First-principles data

1. gallium(III) nitride (GaN), substitutional Si impurity at the Ga site adjacent to a substitutional Al impurity at the Ga site, charge +1, Cs symmetry, local vibrational mode: the 2nd highest of 9 found about its light atoms, mainly a stretch of N-Si: HSE06 at r²SCAN's lattice (remark: further local modes may be missing; may lie within the host's longitudinal optical band) harmonic wavenumber 782 cm-1
2. amorphous indium-gallium oxide (1:2 In:Ga), In atom (with a share of the trapped electrons; neighbours O at 2.11, 2.13, 2.16 and 2.30 Å; nearest metal In at 2.77 Å; 2.87 Å from the defect) at interstitial H (charge -1; as a hydroxyl; nearest metals Ga at 2.4 Å, Ga at 2.4 Å, Ga at 2.5 Å, Ga at 2.7 Å and In at 2.9 Å): DFT-r2SCAN (remark: a learned potential made the glass; metals trap two of the electrons, and in HSE06 such forms are almost never as stable as charge +1; includes a lasting rearrangement of the glass) gain of s electrons in the atom's sphere (relative to the same atom without the defect) 0.12
3. *CH2C(O)CHC(CH2)O + *O → *CH2C(O)CHC(CH)O + *OH on Pt(111): harmonic transition-state theory on optB88-vdW//rev-vdW-DF2 (remark: the same calculation in rev-vdW-DF2 missed its lab check on barriers) log10 of the forward rate constant in s⁻¹ (200 °C, per site at unit coverages) -3.2, log10 of the forward rate constant in s⁻¹ (300 °C, per site at unit coverages) -0.4, log10 of the forward rate constant in s⁻¹ (400 °C, per site at unit coverages) 1.6, log10 of the backward rate constant in s⁻¹ (300 °C, per site at unit coverages) 0.5
4. amorphous indium-gallium oxide (1:5 In:Ga), O atom (bonded to 1 In and 2 Ga; 3.82 Å from the defect) at interstitial H (charge -1; as a hydroxyl; nearest metals Ga at 2.5 Å, Ga at 2.5 Å, Ga at 2.6 Å, Ga at 2.6 Å and Ga at 2.9 Å): HSE06 on r²SCAN geometries (remark: such values missed their lab check; a learned potential made the glass; metals trap two of the electrons, and in HSE06 such forms are almost never as stable as charge +1; includes a lasting rearrangement of the glass) quadrupole coupling C_Q of ¹⁷O 6.18 MHz
5. amorphous gallium-zinc oxide (1:5 Ga:Zn), O atom (bonded to 1 Ga and 3 Zn at 1.84 to 2.07 Å), defect-free, quenched sample 4: LAK on r²SCAN geometries (remark: such values missed their lab check; a learned potential made the glass) quadrupole coupling C_Q of ¹⁷O 2.78 MHz
6. Si0.5Ge0.5(100)-(2×1):H surface (initially one H per dimer atom) with HF added at a coverage of 4.9 nm⁻², recoil ejection of GeH2SiF3 from the surface, kick along the outward normal to the group GeH2SiF3 as a whole, which has 1 Ge-Si bond to the surface and whose Ge lies 1.66 Å below the highest atom, 1.22 nm² cell at 0 K, one trajectory after a recoil of 4.507 eV: r²SCAN molecular dynamics (remark: may be off, as the trajectory didn't conserve energy well) kinetic energy of the GeH2SiF3 along the normal (at 625.3 fs) 0.19 eV, kinetic energy of the GeH2SiF3 along the normal (at 712.3 fs) 0.33 eV, kinetic energy of the GeH2SiF3 along the normal (at 790.3 fs) 0.34 eV
7. N_O + F near the interface of amorphous Al2O3 on amorphous InGaZnO4, 2.5 Å into the amorphous InGaZnO4 from interface 1: HISS (remark: one site in one model; shallow levels aren't counted; includes a wider rearrangement of the stack; a more oxidized form may be more stable) stable charge with the Fermi level at the VBM of amorphous InGaZnO4 4 e
8. diamond-cubic Ge [Fd-3m], Au on Ge's site, in its lowest form at each charge: DFT-HSE06 (remark: the spin is unsure) change in formation energy at a hydrostatic volume change of -1.5% (charge +1, Fermi level at the valence band top) 25 meV, change in formation energy at a hydrostatic volume change of +1.5% (charge +1, Fermi level at the valence band top) -25 meV, change in formation energy at -2% biaxial strain in the (001) plane in the most favourable orientation (charge +1, Fermi level at the valence band top) -196 meV, change in formation energy at +2% biaxial strain in the (001) plane in the most favourable orientation (charge +1, Fermi level at the valence band top) -27 meV, change in formation energy at -1% strain under uniaxial stress along [110] in the most favourable orientation (charge +1, Fermi level at the valence band top) 3 meV, change in formation energy at +1% strain under uniaxial stress along [110] in the most favourable orientation (charge +1, Fermi level at the valence band top) -26 meV